{"formula": "Na2UW2O10", "sg": "P-1", "case": "p-type transport", "xc": "r2SCAN + spin-orbit coupling", "Seebeck coefficient at 300 K (doping 1e+18 per cm³) [μV/K]": 651, "Seebeck coefficient at 300 K (doping 1e+19 per cm³) [μV/K]": 453, "Seebeck coefficient at 300 K (doping 1e+20 per cm³) [μV/K]": 259, "Seebeck coefficient at 300 K (doping 1e+21 per cm³) [μV/K]": 83}
{"formula": "MgFeCr4O8", "sg": "Cm", "case": "at T = 300 K", "xc": "r2SCAN+U", "frequency below which heat is carried (50%) [cm-1]": 70, "frequency below which heat is carried (90%) [cm-1]": 213}
{"formula": "CuCoO3", "sg": "R-3", "xc": "r2SCAN+U and HSE06", "strongest infrared line [cm-1]": 560, "strongest infrared line's intensity [km/mol]": 495, "total infrared intensity [km/mol]": 1698, "highest polar longitudinal frequency [cm-1]": 622}
{"formula": "Sr2EuCu2GaO7", "sg": "Ima2", "xc": "r2SCAN", "vibrational free energy (50 K) [meV/atom]": 53, "vibrational free energy (100 K) [meV/atom]": 51, "vibrational free energy (200 K) [meV/atom]": 40, "vibrational free energy (298 K) [meV/atom]": 19, "vibrational free energy (600 K) [meV/atom]": -82, "vibrational free energy (1000 K) [meV/atom]": -273}